With r2SCAN, we obtain for the Mg-Ga-Sn compound Mg₃Ga₁₂Sn (space group No. 123) a ρλ figure of merit along the worst transport axis of 10.8 ×10⁻¹⁶ Ω m².